First-principles data

amorphous In-Ga-Zn oxide (In:Ga:Zn = 4:1:1), O atom (bonded to 1 In, 1 Ga and 1 Zn; to 2 In, 1 Ga and 1 Zn without the defect; 2.61 Å from the defect) at an O vacancy (charge +2; the missing O was bonded to 4 In; nearest metals In at 2.2 Å, In at 2.4 Å, In at 2.5 Å, In at 2.7 Å and In at 3.6 Å)
functional: HSE06 on r2SCAN geometries
remark: such values missed their lab check; a learned potential made the glass
nuclear quadrupole coupling constant C_Q of ¹⁷O: 3.05 MHz

amorphous In-Ga-Zn oxide (In:Ga:Zn = 1:3:6), Ga atom (bonded to 4 O; 3.67 Å from the defect) at an O vacancy (charge 0; the missing O was bonded to 1 Ga and 3 Zn; nearest metals Ga at 1.6 Å, Zn at 1.7 Å, Zn at 1.8 Å, Zn at 2.7 Å and Zn at 3.0 Å)
functional: LAK on r2SCAN geometries
remark: such values missed their lab check; a learned potential made the glass; the sign means little, as η is near 1
⁷¹Ga C_Q: 19.3 MHz

Ca/Mo co-doped tetragonal HfO2 (P42/nmc) with 3.12% Ca and 3.12% Mo on the cation sites, zero stress, one Hf30CaMoO64 special quasirandom structure (SQS)
functional: r2SCAN+rVV10
CN_eff(Ca): 7.7
mean Ca bond length: 2.344 angstrom
CN_eff(Hf): 6.5
mean Hf bond length: 2.132 angstrom
CN_eff(Mo): 4.0
mean Mo bond length: 1.795 angstrom

alpha-alumina, Ge_Al-Ca_Al pair, charge 0, atom: O with 2 Al at 1.84 to 1.89 Å, 1 Ge at 1.92 Å and 1 Ca at 2.33 Å, 1.9 Å from the defect
functional: r2SCAN ΔSCF
remark: such values missed their lab check
O 1s XPS chemical shift relative to the defect-free host: -0.16 eV
initial-state O 1s binding-energy shift with respect to the pristine crystal: 0.12 eV
ΔEB(O 1s) due to final-state effects (vs. the pristine host): -0.28 eV

the reaction TaNI4* + H* → TaNI3* + HI* on N-terminated ε-TaN(10-11)
functional: r2SCAN+rVV10//rev-vdW-DF2
remark: this method puts whole depositions too far uphill
ΔE of reaction with adsorbates at infinite separation: 1.20 eV

adsorbate-free Ta (110) facet, surface Ta atom (bonded to H and 10 Ta, and to C and Al of the adsorbate; 0.1 Å above the adsorbate-free surface's top heavy atom; one of 2 alike) beside the adsorbed product of the step AlMe2* → AlMe* + Me* (earlier: AlMe3 monomer dissociates at its bond to Me), coverage 0.81 × 10¹⁴ cm⁻²
functional: PBEsol ΔSCF on r2SCAN+rVV10 geometries
remark: its lab check passed, but had no case like this; the product may have lower forms
Ta 4f7/2 binding energy (referenced to the Fermi level, calibrated to one measured line): 21.90 eV
ΔEB(Ta 4f7/2) relative to the substrate line: 0.33 eV

hydroxylated rutile SnO2(110) (4.7 terminal OH nm⁻², 4.7 bridging OH nm⁻²), reaction O-Ga(NMe2)2* + H2O → O-Ga(NMe2)(OH)* + HNMe2 (co-reactant's ligand exchange; following O-H* + Ga(NMe2)3 → O-Ga(NMe2)2* + HNMe2; the grafted Ga is bonded to one O and one OH of the surface), surface cell area 1.29 nm²
functional: r2SCAN+rVV10
remark: sensitive to the slab's thickness; the reference surface relaxed to a lower form; the starting surface has a lower form; the surface rearranged as it relaxed
Bader charge on the reacting Ga atom in the transition state: 1.80 e
Bader charge on the reacting N atom in the transition state: -1.21 e

perovskite BaZrO3 with 1 Sc for Zr and 1 Nb for Zr in 8 formula units, lowest arrangement found, stress-free, space group C2/m
functional: r2SCAN+rVV10
remark: not checked against measurements; its symmetry isn't settled
mean scandium–ligand distance: 2.117 angstrom
minimum bond length around Sc: 2.088 angstrom
CN_eff(Sc): 5.9
maximum atomic displacement of Sc relative to its ideal position: 0.00 angstrom
maximum atomic displacement of O relative to its ideal position: 0.11 angstrom

Rh(EtCp)(chd) adsorbed on Rh(211) precovered with 11.2 H per nm², 1.78 nm² cell, chd: 1,3-cyclohexadiene
functional: optB88-vdW//rev-vdW-DF2
remark: the same calculation in rev-vdW-DF2 missed its lab check on clean surfaces; an adsorbate's ring lies on the surface, and has nearly left its metal; it binds differently on the clean surface
shift in adsorption energy vs. the clean surface (positive if weaker): 0.86 eV

diamond-cubic germanium, P_Ge-C_Ge pair, spin magnetic moments of 1 and 0 μB in charge states 0 and -1, respectively
functional: HISS
remark: the pair isn't bound at some charges
offset ΔQ of the potential energy curve minima for charge states 0 and -1: 1.54 amu^½ Å
maximum ionic displacement between the 0 and -1 charge states: 0.11 angstrom

adsorbate-free Ni (111) facet, C atom (in C5MoO5; bonded to O and Mo, and to 3 Ni of the surface; one of 3 alike) of reacted Mo(CO)6 (split into C5MoO5 (on Ni) and CO (on Ni)), coverage 1.20 × 10¹⁴ cm⁻²
functional: r2SCAN on r2SCAN+rVV10 geometries
remark: other products may be lower
Bader effective charge of carbon in the ground state: 0.50 e
QTAIM charge of C in the presence of the core hole, including the hole's charge: -0.16 e
number of electrons gained by the adsorbate on core-hole formation from Bader analysis, which overestimates the charge transfer: 1.11

amorphous indium gallium zinc oxide with an atomic ratio of In:Ga:Zn = 1:4:1, Ga atom (bonded to 4 O; to 5 O without the defect; 2.50 Å from the defect) at interstitial H (charge -1; as a hydroxyl; nearest metals Ga at 2.5 Å, Ga at 2.5 Å, Ga at 2.7 Å, Ga at 2.9 Å and Zn at 2.9 Å)
functional: LAK on r2SCAN geometries
remark: such values missed their lab check; a learned potential made the glass; metals trap two of the electrons, and in HSE06 such forms are almost never as stable as charge +1; includes a lasting rearrangement of the glass
⁷¹Ga C_Q: -21.7 MHz